Calculated properties

According to r2SCAN+rVV10, the TiN(100)-supported Ti_5 cluster (bare support) (most stable isomer not lying flat on the surface) has a shortest Ti-Ti distance within the cluster of 2.41 Å, a shortest distance to a surface N atom of 1.94 Å, a net Bader charge on the cluster of 1.49 e, a net Hirshfeld spin moment on the cluster of 0.0 μB and an adhesion energy against the free cluster frozen in this shape (positive if bound) of 10.73 eV.
According to PBEsol, O interstitial segregant at the (103)[010] symmetrical tilt grain boundary in C11b-type MoSi2 (areal solute density 1/0.99 nm⁻²) (remark: not checked against measurements) has a segregation energy from an interstitial site in bulk MoSi2 (negative if bound) (most stable site) of -1.17 eV.
According to r2SCAN, orthorhombic Si2Ti in Fddd (C54 structure, axes b < a < c, in compression along [010], other stresses relaxed) has a transverse strain (along [100], at 0.8% compressive strain) of 0.1 %, a transverse strain (along [100], at 2% compressive strain) of 0.1 %, a transverse strain (along [100], at 4% compressive strain) of 0.4 %, a transverse strain (along [100], at 6% compressive strain) of 0.7 %, a transverse strain (along [100], at 8% compressive strain) of 1.1 % and a transverse strain (along [100], at 10% compressive strain) of 1.6 %.
At the r2SCAN level, an O atom (bonded to 2 In and 1 Zn; 3.93 Å from the defect) at interstitial H (charge -1; as H on metal; nearest metals Ga at 1.6 Å, Zn at 2.4 Å, Zn at 2.4 Å, Zn at 2.8 Å and In at 3.0 Å) in amorphous InGaZnO4 of low density (5.24 g/cm³) (remark: such values missed their lab check; a learned potential made the glass; usually not the lowest form at this charge) shows a quadrupole coupling C_Q of ¹⁷O of 5.58 MHz and a field-gradient asymmetry η of 0.56.
At the CCSD(T)//ωB97X-D3(BJ) level, electron ionization of gaseous AlH with loss of a neutral hydrogen atom to leave Al⁺ + 2e⁻ (remark: not checked against measurements) shows a thermochemical threshold energy at 0 K of 9.02 eV.
At the rev-vdW-DF2 level, SiH4 adsorbed on Mo(110) precovered with 8.9 Cl per nm² (1.12 nm² cell) (remark: a rough estimate, and no saddle) shows an energy to press the molecule through the layer, relative to the gas of 0.78 eV.
At the ωB97M-V//ωB97X-D3(BJ) level, the gas-phase dissociation SiMe2(iBu)⁺ → SiMe(iBu) + CH3⁺ (remark: not checked against measurements) shows a dissociation energy at 0 K of 6.52 eV.
According to HSE06-D3(BJ)//r2SCAN+rVV10, the reaction NH2* + butanal → N=C4H8* + H2O on NH2/NH-terminated amorphous Si3N4 (4.3 NH2/nm², 4.3 NH/nm²) (simulation cell cross-section 1.16 nm²) (remark: r2SCAN+rVV10 missed its lab check on barriers; its edge-sharing tetrahedra may be unusually reactive; one patch of a glass that a learned potential made; the slab has a lower form) has an activation barrier (from the adsorbed state) of 1.49 eV and a transition-state energy (relative to the separated reactants) of 0.75 eV.
At the optB88-vdW//r2SCAN+rVV10 level, the reaction MeSH → CH3S* + H* (MeSH = methanethiol) on Ru (0001), bare (simulation cell cross-section 1.01 nm²) (remark: r2SCAN+rVV10 missed its lab check on barriers) shows an activation barrier (from the adsorbed state) of 0.22 eV and a transition-state energy (relative to the separated reactants) of -1.25 eV.
At the B3LYP-D4/C-PCM level, the third intermediate in the aqueous oxidation of the In-P bond of In(OH)2(H2O)-PH2 (a cluster model of InP) by H2O2 (3 further explicit waters, etchant at 1 mol/L, multistep oxidation; at this point: with the bond whole and a new group other than water on the metal after the oxidant has split) shows a In-P distance (bond to the leaving group) of 2.558 Å.
According to rev-vdW-DF2, CNH2 adsorbed on Si-terminated NbSi2(10-12) (remark: the surface itself rearranges) has a shortest bond from adsorbate C to surface Si of 1.83 Å, a shortest bond from adsorbate C to surface Nb of 2.19 Å, a shortest bond from adsorbate N to surface Nb of 2.36 Å, a C-N bond length within the adsorbate of 1.40 Å and a N-H bond length within the adsorbate of 1.02 Å.
According to ωB97M-V/C-PCM//B3LYP-D4, the reaction of HBr with InCl2(NH2)(H2O) in water to give NH3 and InBrCl2(H2O) (undissociated solutes at 1 mol L⁻¹ in pure water, no explicit solvent molecules) (remark: checked against only a few measurements) has a Gibbs energy of reaction at 25 °C of -46.3 kJ/mol.